NbWTe4, two-dimensional crystal, +2% in-plane uniaxial strain perpendicular to the shortest lattice vector by r2SCAN → D(E) averaged from about 0.2 eV below to about 0.2 eV above EF 0.590 states/eV per atom, strain energy per atom 3.245 meV atom⁻¹, uniaxial stress as force per unit width (positive for tension) 1.535 N/m
L11 PtCu in R-3m, +1.6% biaxial strain in the (10-10) plane by LDA → D(E) averaged from about 0.2 eV below to about 0.2 eV above EF 0.399 states/eV per atom, ⟨vF⟩ 7.873 10⁵ m/s, strain energy per atom 7.723 meV atom⁻¹, mean in-plane normal stress in the tension-positive convention 5.765 GPa
alpha-Ti2O3, uniaxial strain ε = -1.5% along [1-100] by GFN1-xTB (tight binding) → D(E) averaged from about 0.2 eV below to about 0.2 eV above EF 1.856 states/eV per atom, strain energy per atom 1.091 meV atom⁻¹, uniaxial tensile stress (negative in compression) -2.559 GPa
SrZn2Sn2 in #11 by LDA → D(E) averaged from about 0.2 eV below to about 0.2 eV above EF 0.197 states/eV per atom
HfAuCuIn in #216 by r2SCAN → D(E) averaged from about 0.2 eV below to about 0.2 eV above EF 0.321 states/eV per atom, isotropic shear modulus μ (Hill approximation) 35.60 GPa, isotropic Young's modulus in the Voigt–Reuss–Hill (VRH) scheme 98.56 GPa, C11 161.3 GPa, C12 132.1 GPa, C44 63.62 GPa
AuIn2SnBi in #156 by WC → D(E) averaged from about 0.2 eV below to about 0.2 eV above EF 0.494 states/eV per atom
CoNi2InSb in P3m1 by vdW-DF-cx → D(E) averaged from about 0.2 eV below to about 0.2 eV above EF 0.819 states/eV per atom
Ba2FePbO6 in #123 by r2SCAN → D(E) averaged from about 0.2 eV below to about 0.2 eV above EF 0.071 states/eV per atom, spin polarization near EF 51.31 %, maximum site-projected spin moment 3.393 Bohr magnetons
anti-CdI2-type Ti2O in #164, uniaxial strain ε = +0.5% along [0001] by GFN1-xTB (tight binding) → D(E) averaged from about 0.2 eV below to about 0.2 eV above EF 2.351 states/eV per atom, ⟨vF⟩ 0.783 10⁵ m/s, strain energy per atom 0.447 meV atom⁻¹, uniaxial tensile stress (negative in compression) 1.018 GPa
Ag2AuSn4 in R-3m, at 2.5 GPa by LDA → D(E) averaged from about 0.2 eV below to about 0.2 eV above EF 0.429 states/eV per atom
Ru3RhAl4 in Cmmm by r2SCAN → D(E) averaged from about 0.2 eV below to about 0.2 eV above EF 0.595 states/eV per atom
NiWSb2 in #194 by SCAN → D(E) averaged from about 0.2 eV below to about 0.2 eV above EF 0.406 states/eV per atom
W2B in #140 by LDA (VWN) → D(E) averaged from about 0.2 eV below to about 0.2 eV above EF 0.593 states/eV per atom
UCoP2 in #129, uniaxial strain ε = +1% along [001] by LDA → D(E) averaged from about 0.2 eV below to about 0.2 eV above EF 1.729 states/eV per atom, spin polarization near EF 34.55 %, maximum site-projected spin moment 0.614 Bohr magnetons
LaPtPd2Ga2 in #65 by r2SCAN → D(E) averaged from about 0.2 eV below to about 0.2 eV above EF 0.454 states/eV per atom
Mg4Sn3 in #71, pressure: 0.5 GPa by PBEsol → D(E) averaged from about 0.2 eV below to about 0.2 eV above EF 0.400 states/eV per atom
CaMg2Ir in #63, +1% equibiaxial strain in (001), other strain components zero by LDA → D(E) averaged from about 0.2 eV below to about 0.2 eV above EF 0.408 states/eV per atom
CaMgHg2Al2 in #164 by AM05 → D(E) averaged from about 0.2 eV below to about 0.2 eV above EF 0.348 states/eV per atom
Mg3Rh4Ga in P4/mmm by rMS-RPBEl (remark: doubtful) → D(E) averaged from about 0.2 eV below to about 0.2 eV above EF 0.410 states/eV per atom
AgZn5 in #65, uniaxial strain ε = -2.25% along [010] by vdW-DF-cx → D(E) averaged from about 0.2 eV below to about 0.2 eV above EF 0.301 states/eV per atom
1T-PdSe2 in P-3m1, -1.2% uniaxial strain along [0001] by WC → D(E) averaged from about 0.2 eV below to about 0.2 eV above EF 0.412 states/eV per atom, ⟨vF⟩ 5.208 10⁵ m/s
Ta2GaC MAX phase, uniaxial strain ε = +2.25% along [1-100] by r2SCAN → D(E) averaged from about 0.2 eV below to about 0.2 eV above EF 0.384 states/eV per atom, strain energy per atom 5.671 meV atom⁻¹, uniaxial tensile stress (negative in compression) 5.358 GPa
Sc4BAs2 in #139 by revTPSS → D(E) averaged from about 0.2 eV below to about 0.2 eV above EF 0.624 states/eV per atom
layered perovskite Sr2MoO4 in I4/mmm, +1.2% shear strain between [110] and [001] by r2SCAN+rVV10 → D(E) averaged from about 0.2 eV below to about 0.2 eV above EF 0.337 states/eV per atom
ScZr5 in #8, pressure: 2 GPa by r2SCAN-L → D(E) averaged from about 0.2 eV below to about 0.2 eV above EF 0.768 states/eV per atom
MoP2 in #12 by HSE06 → D(E) averaged from about 0.2 eV below to about 0.2 eV above EF 0.125 states/eV per atom
FeIr8 in #139 by PBEsol → D(E) averaged from about 0.2 eV below to about 0.2 eV above EF 0.928 states/eV per atom, spin polarization near EF 7.95 %, maximum site-projected spin moment 2.059 Bohr magnetons
ordered TiIn0.8Ga0.2 in #123 by OFR2 → D(E) averaged from about 0.2 eV below to about 0.2 eV above EF 0.775 states/eV per atom
Mg5Y3 in #139, constrained to the Mg5Sc3 lattice by HSE06 → D(E) averaged from about 0.2 eV below to about 0.2 eV above EF 0.562 states/eV per atom
V5Se4 in #87 by PBEsol → D(E) averaged from about 0.2 eV below to about 0.2 eV above EF 0.712 states/eV per atom
ZrW2VSi4 in #12 by PBEsol → D(E) averaged from about 0.2 eV below to about 0.2 eV above EF 0.649 states/eV per atom
La2Ni4Sb2CN in #12, uniaxial strain ε = +0.75% along [010] by r2SCAN+SOC → D(E) averaged from about 0.2 eV below to about 0.2 eV above EF 0.674 states/eV per atom